{"compound": "o-hafnium oxide", "space_group": "Pca21, No. 29", "system": "H_{i}-Ti_{Hf} pair, charge -3, spin 1, about C1 symmetry, nucleus: Ti with 7 O at 2.18 to 2.41 Å, part of the defect and with the most spin", "method": "DD-PBE0 on HSE06 geometries", "remark": "transition-metal guests' couplings missed their lab check; the electron may be partly the host's own; the orbital term is left out, and may be large", "axial component of the ⁴⁷Ti hyperfine tensor, (A∥ − a_iso)/2 [MHz]": -2.04}
{"compound": "rutile titanium dioxide", "space_group": "P42/mnm, No. 136", "system": "Pd_{Ti} center, charge -2, spin 1, about D2h symmetry, nucleus: Ti with 6 O at 1.86 to 2.00 Å, 3.57 Å from the atom with the most spin, mean of 4 alike", "method": "HSE06", "remark": "hardly checked against measurements for such a metal; the orbital term is left out, and may be large", "axial component of the ⁴⁷Ti hyperfine tensor, (A∥ − a_iso)/2 [MHz]": 0.28}
{"compound": "2H-aluminum nitride", "system": "Ti_{Al}-Sc_{Al} pair, charge -1, spin 1, about Cs symmetry, nucleus: Ti with 4 N at 2.03 to 2.22 Å, part of the defect and with the most spin", "method": "r²SCAN on HSE06 geometries", "remark": "transition-metal guests' couplings missed their lab check; the orbital term is left out, and may be large; in a test radical the isotropic part was over 25% off the all-electron value", "axial component of the ⁴⁷Ti hyperfine tensor, (A∥ − a_iso)/2 [MHz]": -4.42}
{"compound": "HfZrO4", "space_group": "Pc", "system": "C on O's site next to Ti on Hf's site, polar orthorhombic phase, Hf and Zr in alternate (001) planes, charge -1, spin 1/2, on the O site with 2 Hf and 1 Zr at a mean 2.11 Å, about C1 symmetry, nucleus: Ti with 1 C at 1.90 Å and 6 O at 2.06 to 2.42 Å, part of the defect, 1.9 Å from the atom with the most spin", "method": "r²SCAN on HSE06 geometries", "remark": "transition-metal guests' couplings missed their lab check; this charge is never the stable one; the orbital term is left out, and may be large; in a test radical the isotropic part was over 25% off the all-electron value", "axial component of the ⁴⁷Ti hyperfine tensor, (A∥ − a_iso)/2 [MHz]": 2.11}